Simulation summary

half-Heusler ScPtSb [F-43m] (gap: HSE06, wavelength: 230, period: 100, width: 30, height: 150) was studied in Meep, on r2SCAN+rVV10 with the gap of HSE06, where its wire-grid polarizer extinction ratio at 230 nm equals 38.1 dB and its wire-grid transmission for the passed polarisation at 230 nm equals 38 %.